* monoclinic HfTiPd₄O₁₂ [C2/m]: HSE06 ΔH_mix relative to TiPd₂O₆ (P-31m) and HfPd₂O₆ (P-31m) 9.321 meV per atom